Computed values

1. Al2(SeO4)3 (space group R-3): HSE06 total magnetic moment per atom 0.00 μ_B/atom
2. Ba2CaAs2 (space group P21/c): r²SCAN+rVV10 total magnetic moment per atom 0.00 μ_B/atom
3. ScZrPt (space group Pnma): r2SCAN total magnetic moment per atom 0.00 μ_B/atom
4. Ba2B2O5 (space group P21/c): r2SCAN total magnetic moment per atom 0.00 μ_B/atom
5. Er3CuGa3 (space group C2/m): r2SCAN (remark: 4f moments left out) total magnetic moment per atom 0.00 μ_B/atom
6. Zn2GeAs4 (space group Pnma): r2SCAN total magnetic moment per atom 0.00 μ_B/atom
7. HfZr2Si2 (space group P4/mbm): r²SCAN+rVV10 total magnetic moment per atom 0.00 μ_B/atom
8. TiTaC (space group Pnma): r2SCAN total magnetic moment per atom 0.00 μ_B/atom